Computed values

formula, case, functional, remark, enthalpy at 298 K relative to the separated reactants [kJ/mol]
reactant complex of the gas-phase abstraction Ru(C6H6)(chd) + Cl → Ru(cyclo[CH2CHCHCHCHCH])(C6H6) + HCl, "doublet; chd: 1,3-cyclohexadiene", PBE0-D3(BJ)//ωB97X-D3(BJ), not checked against measurements, -170.7
the reactant complex of the gas-phase abstraction Rh(cod)Cp + OH → Rh(cyclo[CH2CH2CHCHCH2CHCHCH])Cp + H2O, "doublet; cod: 1,5-cyclooctadiene", ωB97M-V//ωB97X-D3(BJ), not checked against measurements, -66.6
intermediate of the gas-phase protolysis Ti(N(CH3)2)3Cp + HCl → Ti(N(CH3)2)2CpCl + HN(CH3)2, "singlet, whose only reacting bonds are the old Ti-N and the new H-N, off the path", PBE0-D3(BJ)//ωB97X-D3(BJ), not checked against measurements, -85.1
reactant-complex minimum on the gas-phase potential energy surface for the oxidative addition Ni(PF₃)₃ + HCl → NiHCl(PF₃)₃, singlet state, PBE0-D3(BJ)//ωB97X-D3(BJ), not checked against measurements, -37.2
Zn(C₂H₅)₂···Cl pre-reaction complex for gas-phase abstraction leading to Zn(C₂H₄)(C₂H₅) + HCl, multiplicity = 2, ωB97M-V//ωB97X-D3(BJ), not checked against measurements, -206.1
product adduct of CH₃CHSH and Si(OH)(OSiH₃)₃ resulting from the gas-phase reaction between CH₃CH₂SH and Si(O)(OSiH₃)₃, "doublet; second reactant: a molecular model of a non-bridging oxygen, which is an Si-O radical; surface modeled: silica", ωB97M-V//ωB97X-D3(BJ), not checked against measurements, -142.6
product complex of the gas-phase reaction Al(CH3CH(CH3)O)(CH3)2 + Si(OOH)(OSiH3)3 → Al(OOSi(OSiH3)3)(CH3)2 + CH3CH(CH3)OH, singlet; second reactant: a molecular model of a hydroperoxide; surface modeled: silica, PW6B95-D3(BJ)//ωB97X-D3(BJ), not checked against measurements, -130.6
product complex of the gas-phase ligand exchange Ni(CH2CHCH2)Cp + SiH2Cl2 → NiHCp + SiHCl2CH2CHCH2, singlet state, ωB97M-V//ωB97X-D3(BJ), not checked against measurements, -38.7
the reactant complex of the gas-phase protolysis MoO2Br2 + HN(CH3)2 → MoO2(N(CH3)2)Br + HBr, singlet, r²SCAN-D4//ωB97X-D3(BJ), not checked against measurements, -85.2
product complex of the gas-phase silylation Rh(EtCp)(CO)2 + SiH4 → Rh(SiH3)(CO)2 + EtCpH, singlet; EtCpH: 1-ethylcyclopentadiene, PBE0-D3(BJ)//ωB97X-D3(BJ), not checked against measurements, 10.2
reactant complex of the gas-phase oxidative addition MoCp(CO)(NO) + SiH2Cl2 → Mo(SiH2Cl)CpCl(CO)(NO), singlet state, PBE0-D3(BJ)//ωB97X-D3(BJ) (ωB97X-V for some structures), not checked against measurements, -183.5
prereaction complex for the ligand exchange MoF₅(g) + Al(CH₃)₂Cl(g) → MoClF₄(g) + Al(CH₃)₂F(g), multiplicity = 2, PBE0-D3(BJ)//ωB97X-D3(BJ) (ωB97X-V for some structures), not checked against measurements, -114.8
Al(CH₃)₃···(CH₃)₃CNH₂ reactant complex on the gas-phase protonolysis pathway to Al((CH₃)₃CNH)(CH₃)₂ + CH₄, singlet state, PW6B95-D3(BJ)//ωB97X-D3(BJ), not checked against measurements, -108.2
reactant complex of the gas-phase reaction Ru(tmm)(CO)2 + Si(OH)(NH2)3 → RuH(OSi(NH2)3)(tmm)(CO)2, singlet; second reactant: a molecular model of a silanol on nitride; surface modeled: silicon nitride; tmm: trimethylenemethane, ωB97M-V//ωB97X-D3(BJ), not checked against measurements, -129.3
intermediate of the gas-phase ligand exchange Ir(acac)(cod) + AlH3 → IrH(cod) + AlH2(acac), "singlet, with both the old and the new bonds; acac: acetylacetonate, cod: 1,5-cyclooctadiene", ωB97M-V//ωB97X-D3(BJ), not checked against measurements, -169.2
reactant complex of the gas-phase reaction HfCpCl3 + Si(OH)2(OSiH3)2 → Hf(OSi(OH)(OSiH3)2)Cl3 + CpH, singlet; second reactant: a molecular model of a geminal silanol; surface modeled: silica, ωB97M-V//ωB97X-D3(BJ), not checked against measurements, -68.6
the reactant complex of the gas-phase protolysis Cu(acac)2 + N2H4 → Cu(NH2NH)(acac) + Hacac, "doublet; Hacac: acetylacetone (enol), acac: acetylacetonate", PBE0-D3(BJ)//ωB97X-D3(BJ), not checked against measurements, -41.9
intermediate local minimum on the potential energy surface for the gas-phase addition MoO₂I₂ + HCHO → Mo(HCOO)(OH)I₂, "singlet, whose only reacting bonds are the old H-C and the new C-O", PW6B95-D3(BJ)//ωB97X-D3(BJ), not checked against measurements, 1.8
the product complex of the gas-phase protolysis MoCp(CO)2(NO) + CH3OH → Mo(CH3O)(CO)2(NO) + CpH, singlet, r²SCAN-D4//ωB97X-D3(BJ), not checked against measurements, 56.9
the reactant complex of the gas-phase oxidative addition Ru(CO)3 + CH4 → RuH(CH3)(CO)3, singlet, PBE0-D3(BJ)//ωB97X-D3(BJ), not checked against measurements, -55.0
initial complex formed by IrCl₃ and Si₂H₆ en route to Ir(SiH₃)Cl₂ and SiH₃Cl via gas-phase silylation, triplet state, PW6B95-D3(BJ)//ωB97X-D3(BJ), not checked against measurements; strong spin-orbit coupling is left out, -128.6
prereaction complex for the ligand exchange WF₆(g) + AlCl₃(g) → WClF₅(g) + AlCl₂F(g), singlet state, r²SCAN-D4//ωB97X-D3(BJ), not checked against measurements, -38.6
reactant complex for MoCl₅ + Si(OOH)(OSiH₃)₃ → Mo(OOSi(OSiH₃)₃)Cl₄ + HCl in the gas phase, doublet; second reactant: a molecular model of a hydroperoxide; surface modeled: silica, PW6B95-D3(BJ)//ωB97X-D3(BJ), not checked against measurements, -78.1
"reaction intermediate of MoCl₄ + N₂H₄ → Mo(NH₂)₂Cl₄ (oxidative addition, gas phase)", "S = 1, with both the original and the newly formed bonds", r²SCAN-D4//ωB97X-D3(BJ), not checked against measurements, -101.6
reactant complex of the gas-phase reaction Al(CH3CH(CH3)O)(CH3)2 + cyclo[CH2SiH2CH2SiH2] → Al(CH2SiH2CH2SiH2OCH(CH3)2)(CH3)2, singlet; second reactant: a molecular model of a carbosilane ring of two Si; surface modeled: a low-k organosilicate, r²SCAN-D4//ωB97X-D3(BJ), not checked against measurements, -28.5
an intermediate of the gas-phase ligand exchange ScCl3 + SiH2Cl2 → ScHCl2 + SiHCl3, "singlet, with both the old and the new bonds", PBE0-D3(BJ)//ωB97X-D3(BJ), not checked against measurements, 37.6
product complex for the gas-phase ligand-exchange reaction AlCl₃ + Al(C₂H₅)₃ → Al(C₂H₅)Cl₂ + Al(C₂H₅)₂Cl, singlet state, PBE0-D3(BJ)//ωB97X-D3(BJ), not checked against measurements, -173.3
prereaction complex for the ligand exchange ScBr₃(g) + Al(CH₃)₃(g) → Sc(CH₃)Br₂(g) + Al(CH₃)₂Br(g), singlet state, PW6B95-D3(BJ)//ωB97X-D3(BJ), not checked against measurements, -80.9
entrance-channel complex of the gas-phase RhCl₃ + CH₃OH → Rh(CH₃O)Cl₂ + HCl protolysis, singlet state, ωB97M-V//ωB97X-D3(BJ), not checked against measurements; a ground state's spin is unsure, -108.2
the product complex of the gas-phase ligand exchange SnCl2 + Al(CH3)3 → Sn(CH3)Cl + Al(CH3)2Cl, singlet, r²SCAN-D4//ωB97X-D3(BJ), not checked against measurements, -139.8
reactant complex of the gas-phase reaction Hf(N(CH3)2)3Cp + SiH3OH → Hf(N(CH3)2)3(OSiH3) + CpH, "singlet; second reactant: a molecular model of a lone silanol, in its smallest model; surface modeled: silica", PW6B95-D3(BJ)//ωB97X-D3(BJ), not checked against measurements, -59.1
entrance-channel complex for gas-phase MoOCl₄ + Si(OCH₃)(OSiH₃)₃ → MoO(OSi(OSiH₃)₃)Cl₃ + CH₃Cl, singlet; second reactant: a molecular model of a methoxy group; surface modeled: silica, r²SCAN-D4//ωB97X-D3(BJ), not checked against measurements, -52.3